First-principles data

With PBE+U, we obtain for FeAu2F8 [P21/c] a lattice constant a of 5.647 Å, a lattice constant b of 5.833 Å, a lattice constant c of 11.25 Å and a β of the conventional cell of 109.7 °.
Calculations on BaSrTi2O6 [Fm-3m] with r2SCAN meta-GGA yield a lattice constant a of 7.915 Å, a density of 5.582 g/cm³, a mean distance to the nearest neighbour of 2.143 Å, a shortest distance from Sr to its first shell of neighbours of 2.798 Å and a longest distance from Sr to its first shell of neighbours of 2.798 Å.
Calculations on ordered Zr₀.₇₅Ti₀.₂₅O₂ [P-4m2, No. 115] (under an applied pressure of 10 GPa) with DFT (PBEsol) yield a lattice constant a of 3.488 Å, a lattice constant c of 10.08 Å, a density of 6.088 g/cm³, a mean distance to the nearest neighbour of 2.020 Å, a shortest distance from Ti to its first shell of neighbours of 1.976 Å and a longest distance from Ti to its first shell of neighbours of 1.976 Å.
Calculations on AlGaInAs₃ [Cm, No. 8] with DFT (PBEsol) yield a lattice constant a of 13.62 Å, a lattice constant b of 4.110 Å, a lattice constant c of 5.815 Å, a density of 4.922 g/cm³ and a mean distance to the nearest neighbour of 2.484 Å.
Calculations on ordered Ge₀.₅Si₀.₅O₂ [I4₁md, No. 109] (uniaxially strained by +0.5% along [110]) with DFT (PBEsol) yield a lattice constant a of 6.104 Å, a lattice constant c of 5.572 Å, a density of 5.270 g/cm³, a mean distance to the nearest neighbour of 1.790 Å, a shortest distance from Si to its first shell of neighbours of 1.767 Å and a longest distance from Si to its first shell of neighbours of 1.864 Å.
Calculations on ZnSiN₂ [R3m, No. 160] with PBE+D3(BJ) yield a lattice constant a of 3.060 Å, a lattice constant c of 15.56 Å, a density of 4.797 g/cm³ and a mean distance to the nearest neighbour of 1.780 Å.
With PBE+D3(BJ), we obtain for TaW3S6Te2 [P3m1] (-0.75% uniaxial strain along [1-100]) a lattice constant a of 3.215 Å, a lattice constant c of 25.31 Å, a density of 8.600 g/cm³, a mean distance to the nearest neighbour of 2.478 Å, a shortest distance from S to its first shell of neighbours of 2.400 Å and a longest distance from S to its first shell of neighbours of 2.433 Å.
With DFT (PBE), we obtain for AlGa₂NAs₂ [I-4m2, No. 119] a lattice constant a of 3.789 Å, a lattice constant c of 15.99 Å, a density of 4.779 g/cm³ and a mean distance to the nearest neighbour of 2.275 Å.
With rev-vdW-DF2, we obtain for ordered SnS₀.₃₇₅Se₀.₃₇₅Te₀.₂₅ [Pm, No. 6] (uniaxially strained by +3% along [100]) a lattice constant a of 4.732 Å, a lattice constant b of 4.143 Å, a lattice constant c of 23.05 Å, a density of 5.651 g/cm³, a mean distance to the nearest neighbour of 2.749 Å and a shortest distance from Se to its first shell of neighbours of 2.770 Å.
Calculations on PbSc2TiO6 [R32] (at 6 GPa) with r2SCAN meta-GGA yield a lattice constant a of 5.532 Å, a lattice constant c of 13.87 Å, a density of 5.976 g/cm³ and a mean distance to the nearest neighbour of 1.964 Å.
With DFT (PBEsol), we obtain for AlPtCo₂ [Pmmm, No. 47] (-0.8% (100) biaxial strain) a lattice constant a of 2.670 Å, a lattice constant b of 3.567 Å, a lattice constant c of 5.090 Å, a density of 11.64 g/cm³, a mean distance to the nearest neighbour of 2.488 Å and a shortest distance from Co to its first shell of neighbours of 2.434 Å.
Calculations on ordered Ta₀.₅Nb₀.₅SbO₅ [Pm, No. 6] with DFT (PBEsol) yield a lattice constant a of 6.751 Å, a lattice constant b of 3.824 Å, a lattice constant c of 7.752 Å, a density of 5.860 g/cm³, a mean distance to the nearest neighbour of 1.930 Å and a β of the conventional cell of 106.4 °.
Calculations on W3MoS8 [P-6m2] with r2SCAN+D3(BJ) yield a lattice constant a of 3.168 Å, a lattice constant c of 24.79 Å, a density of 6.969 g/cm³ and a mean distance to the nearest neighbour of 2.403 Å.
Calculations on Ir₂GdKS₆ [P4/mmm, No. 123] (under an applied pressure of 2 GPa) with DFT (PBE) yield a lattice constant a of 4.574 Å, a lattice constant c of 9.591 Å, a density of 6.399 g/cm³, a mean distance to the nearest neighbour of 2.499 Å, a shortest distance from Gd to its first shell of neighbours of 2.954 Å and a longest distance from Gd to its first shell of neighbours of 3.234 Å.
Calculations on HfAl₂PbO₆ [I-42m, No. 121] with DFT (PBEsol) yield a lattice constant a of 5.219 Å, a lattice constant c of 7.586 Å, a density of 8.608 g/cm³, a mean distance to the nearest neighbour of 1.997 Å, a shortest distance from O to its first shell of neighbours of 1.896 Å and a longest distance from O to its first shell of neighbours of 2.110 Å.
Calculations on NiCoRu₂Si₈ [P2/m, No. 10] (under an applied pressure of 3 GPa) with DFT (PBE) yield a lattice constant a of 6.559 Å, a lattice constant b of 3.805 Å, a lattice constant c of 7.007 Å, a density of 5.438 g/cm³, a mean distance to the nearest neighbour of 2.323 Å and a shortest distance from Si to its first shell of neighbours of 2.275 Å.
Calculations on VInN₂Cl₂ [Cm, No. 8] (-1% (100) biaxial strain) with PBE+D3(BJ) yield a lattice constant a of 17.16 Å, a lattice constant b of 3.294 Å, a lattice constant c of 3.929 Å, a density of 3.958 g/cm³, a mean distance to the nearest neighbour of 2.061 Å and a shortest distance from N to its first shell of neighbours of 1.646 Å.
Calculations on ordered NiSi₀.₂₅Ge₀.₇₅ [Pm, No. 6] (under an applied pressure of 3 GPa) with DFT (PBEsol) yield a lattice constant a of 5.223 Å, a lattice constant b of 3.424 Å, a lattice constant c of 5.629 Å, a density of 7.930 g/cm³, a mean distance to the nearest neighbour of 2.300 Å and a shortest distance from Ni to its first shell of neighbours of 2.253 Å.
Calculations on In₅N₂As₃ [C2, No. 5] (-1% (001) biaxial strain) with DFT (PBEsol) yield a lattice constant a of 12.25 Å, a lattice constant b of 5.589 Å, a lattice constant c of 8.776 Å, a density of 6.256 g/cm³, a mean distance to the nearest neighbour of 2.310 Å and a shortest distance from As to its first shell of neighbours of 2.600 Å.
With DFT (PBE), we obtain for AgCuAs2S2 [Pmn21] a lattice constant a of 3.893 Å, a lattice constant b of 11.88 Å, a lattice constant c of 5.706 Å, a density of 4.848 g/cm³, a mean distance to the nearest neighbour of 2.329 Å and a shortest distance from Cu to its first shell of neighbours of 2.334 Å.
With DFT (PBE), we obtain for ordered Hf₀.₇₅Ti₀.₂₅O₂ [P-4m2, No. 115] a lattice constant a of 3.548 Å, a lattice constant c of 10.49 Å, a density of 8.944 g/cm³ and a mean distance to the nearest neighbour of 2.021 Å.
Calculations on ZrCo₂Si₂ [I4/mmm, No. 139] (-2% (001) biaxial strain) with DFT (PBEsol) yield a lattice constant a of 3.635 Å, a lattice constant c of 9.748 Å, a density of 6.839 g/cm³, a mean distance to the nearest neighbour of 2.336 Å, a shortest distance from Zr to its first shell of neighbours of 2.826 Å and a longest distance from Zr to its first shell of neighbours of 3.040 Å.
With rev-vdW-DF2, we obtain for ordered W₀.₅Mo₀.₅Se₁.₅Te₀.₅ [P3m1, No. 156] (uniaxially strained by -4.5% along [1-100]) a lattice constant a of 3.257 Å, a lattice constant c of 26.84 Å, a density of 8.445 g/cm³, a mean distance to the nearest neighbour of 2.546 Å, a shortest distance from W to its first shell of neighbours of 2.519 Å and a longest distance from W to its first shell of neighbours of 2.724 Å.
Calculations on TaZrHf₂O₈ [Pmm2, No. 25] with DFT (PBE) yield a lattice constant a of 3.593 Å, a lattice constant b of 3.596 Å, a lattice constant c of 10.38 Å, a density of 9.376 g/cm³, a mean distance to the nearest neighbour of 2.065 Å and a shortest distance from Ta to its first shell of neighbours of 2.044 Å.